Calculated properties

[PBE+D3(BJ)] Sr2AgAuBi2(11-20) surface in P-6m2, 7.4 Å film (remark: doubtful: it includes the strain energy of another functional's geometry): surface energy = 0.87 J/m²
[DFT-PBEsol] marcasite iron ditelluride(010) surface in Pnnm, 15.6 Å film (remark: doubtful: it includes the strain energy of another functional's geometry): surface energy = 1.07 J/m²
[PET-MAD-S 1.6 (machine-learned potential)] PtAuSn8(100) surface in C222, 9.7 Å film (remark: doubtful: the cells may differ in a second way, such as a distortion that only some of them made, so their differences needn't come from the stated change): surface energy = 0.57 J/m²
[AM05] TiTaGeSi3(100) surface in C2, 4.2 Å film (remark: doubtful: it includes the strain energy of another functional's geometry): surface energy = 1.80 J/m²
[DFT-PBEsol] Ba4Sr(100) surface in I4/m, 10.8 Å film: surface energy = 0.40 J/m²
[MACE-MPA-0 (machine-learned potential)] PtPdSi2 in P21/m, (001) surface, 6.1 Å film: surface energy = 1.27 J/m²
[DFT (LDA)] barium carbonate (BaCO3) in Pnma, (001) surface plane, 8.9 Å film: surface energy = 0.65 J/m²
[PET-OMat-S (machine-learned potential)] ZrOSe(100) surface in P4/nmm, 7.3 Å film: surface energy = 0.82 J/m²
[DFT-PBE] CdZnTe2(11-20) surface in R3m, 4.4 Å film (remark: doubtful: it includes the strain energy of another functional's geometry): surface energy = 0.21 J/m²
[PET-MAD-S 1.6 (machine-learned potential)] In5PAs2Sb2 in R3m, (11-20) surface, 4.5 Å film: surface energy = 0.44 J/m²
[DFT-PBEsol] LaRhO3 in Pnma, (001) surface, 8.1 Å film: surface energy = 1.45 J/m²
[DFT-PBE] tantalum mononitride (TaN) in P-62m, (10-11) surface plane, 9.7 Å film (remark: doubtful: it includes the strain energy of another functional's geometry): surface energy = 2.42 J/m²
[MEAM (force field)] Al in Fm-3m, (001) surface, 10.0 Å film: surface energy = 0.85 J/m² [lab value: Al (Fm-3m): mean surface energy = 0.98 J/m²]
[MACE-MPA-0 (machine-learned potential)] SrBiO2I in Cmcm, (100) surface, 5.9 Å film: surface energy = 0.65 J/m²
[DFT-PBEsol] FeSi-type RuSi in P213, (001) surface, 9.5 Å film (remark: doubtful: it includes the strain energy of another functional's geometry): surface energy = 2.40 J/m²
[DFT-PBE] HfTi2N3(10-10) surface in P-3m1, 10.7 Å film: surface energy = 2.45 J/m²
[DFT-PBE] GeSiO4(100) surface in Pmn21, 4.2 Å film (remark: doubtful: it includes the strain energy of another functional's geometry): surface energy = 2.14 J/m²
[PET-OMat-S (machine-learned potential)] Ru2Sb2TeS in P21, (001) surface, 18.0 Å film: surface energy = 1.37 J/m²
[DFT-PBEsol] MgCdZn2O4(010) surface in Amm2, 11.8 Å film: surface energy = 2.44 J/m²
[DFT-PBEsol] Mg5Se2Te3(100) surface in C2/m, 18.3 Å film (remark: doubtful: it includes the strain energy of another functional's geometry): surface energy = 0.50 J/m²
[PET-OMat-S+D3(BJ) (machine-learned potential)] Cd2ZnS2Se(100) surface in Imm2, 8.1 Å film: surface energy = 0.54 J/m²
[DFT-PBEsol] Cu2Al3(0001) surface in P-3m1, 15.0 Å film: surface energy = 1.36 J/m²
[MS2] Ga3P2As(11-20) surface in P3m1, 5.8 Å film (remark: doubtful: it includes the strain energy of another functional's geometry): surface energy = 0.84 J/m²
[PET-OMAD-S (machine-learned potential)] TaNbN2(11-20) surface in P-6m2, 8.9 Å film: surface energy = 2.55 J/m²